DFT results

potassium metagallate in R$\bar{3}$m, rhombohedral by r2SCAN => magnetic moment 0.0 μB per atom
rubidium hexafluorohafnate in P$\bar{3}$m1, trigonal by r2SCAN+rVV10 => bulk modulus 33 GPa